{"formula": "Cu2NaAsTe4", "sg": "No. 121", "xc": "MS-B86bl", "remark": "doubtful: the gap is so narrow that the bands may be inverted", "hole mass (harmonic mean over directions) [m_e]": 0.476}
{"formula": "Al2GaScN4", "sg": "No. 10", "xc": "TM", "hole mass (harmonic mean over directions) [m_e]": 0.506}
{"formula": "HfZnSc2O6", "sg": "No. 146", "xc": "LDA+U", "remark": "doubtful", "hole mass (harmonic mean over directions) [m_e]": 2.054}
{"formula": "Al2GaAs2Sb", "sg": "No. 156", "xc": "TASK", "hole mass (harmonic mean over directions) [m_e]": 0.244}
{"formula": "ZnCd2MgS4", "sg": "No. 25", "xc": "r²SCAN", "hole mass (harmonic mean over directions) [m_e]": 0.464}
{"formula": "KNaTe", "sg": "No. 189", "xc": "r²SCAN", "hole mass (harmonic mean over directions) [m_e]": 0.952}
{"formula": "Zn4PbSeTe4", "sg": "No. 160", "xc": "TASK", "hole mass (harmonic mean over directions) [m_e]": 0.371}
{"formula": "ZnSiN2", "sg": "No. 122", "xc": "LDA+U", "hole mass (harmonic mean over directions) [m_e]": 1.208}
{"formula": "Au2Mg2Cs2SeS3", "sg": "No. 8", "xc": "r²SCAN", "remark": "doubtful", "hole mass (harmonic mean over directions) [m_e]": 0.526}
{"formula": "IrRbSe2", "sg": "No. 160", "xc": "GGA-PBEsol", "hole mass (harmonic mean over directions) [m_e]": 0.867, "shear modulus (Hill average) [GPa]": 33.17, "Young's modulus (Hill average) [GPa]": 84.56, "elastic constant C11 [GPa]": 132.8, "elastic constant C12 [GPa]": 49.25}
{"formula": "Sr2SiGeO6", "sg": "No. 4", "xc": "GGA-PBEsol", "hole mass (harmonic mean over directions) [m_e]": 4.176, "shear modulus (Hill average) [GPa]": 31.15, "Young's modulus (Hill average) [GPa]": 79.50, "Poisson's ratio (Hill average)": 0.276, "longitudinal speed of sound in a polycrystal [km/s]": 4.851}
{"formula": "TiZrHfSe6", "sg": "No. 149", "xc": "r²SCAN+rVV10", "hole mass (harmonic mean over directions) [m_e]": 0.224, "highest zone-centre vibration of the computed cell [cm⁻¹]": 259.6, "energy of mixing from HfTi2Se6 and HfZr2Se6 in the P-31m structure [meV/atom]": 7.787}
{"formula": "PbSiS4", "sg": "No. 82", "xc": "TASK", "hole mass (harmonic mean over directions) [m_e]": 0.828}
{"formula": "Li3AsO4", "sg": "No. 121", "xc": "GGA-PBEsol", "remark": "doubtful", "hole mass (harmonic mean over directions) [m_e]": 7.040}
{"formula": "Pb6S2Se3Te", "sg": "No. 10", "xc": "r²SCAN", "remark": "doubtful", "hole mass (harmonic mean over directions) [m_e]": 0.138}
{"formula": "RbBe4As3", "sg": "P4/mmm", "xc": "GAM", "remark": "doubtful: the gap is so narrow that the bands may be inverted", "hole mass (harmonic mean over directions) [m_e]": 0.191}
{"formula": "Al3GaIn4Sb8", "sg": "No. 119", "xc": "r²SCAN", "hole mass (harmonic mean over directions) [m_e]": 0.094}
{"formula": "Rb4Se3S", "sg": "No. 156", "xc": "HLE16", "hole mass (harmonic mean over directions) [m_e]": 2.147}
{"formula": "AlIn4Sb5", "sg": "No. 160", "xc": "TASK", "hole mass (harmonic mean over directions) [m_e]": 0.103}
{"formula": "Ga4YBN6", "sg": "No. 156", "xc": "r²SCAN", "hole mass (harmonic mean over directions) [m_e]": 1.143}
{"formula": "AgK2Rb3Sb2", "sg": "No. 166", "xc": "r²SCAN", "remark": "doubtful", "hole mass (harmonic mean over directions) [m_e]": 1.060}
{"formula": "Al2SiSe", "sg": "No. 122", "xc": "GGA-PBEsol", "hole mass (harmonic mean over directions) [m_e]": 0.558, "shear modulus (Hill average) [GPa]": 31.23, "Young's modulus (Hill average) [GPa]": 80.43, "elastic constant C11 [GPa]": 89.52, "elastic constant C12 [GPa]": 51.43}
{"formula": "Ca2RbCsAsSb", "sg": "No. 99", "xc": "r²SCAN", "remark": "doubtful", "hole mass (harmonic mean over directions) [m_e]": 3.555}
{"formula": "Mg4SbPN6", "sg": "No. 8", "xc": "rVV10", "hole mass (harmonic mean over directions) [m_e]": 1.420}